HSE06 hybrid DFT predicts that Mg3La4Ge (P4/mmm) (+1% biaxial strain in the (110) plane) has an electronic DOS in a window of about ±0.2 eV centered on the Fermi energy of 0.662 states/eV per atom.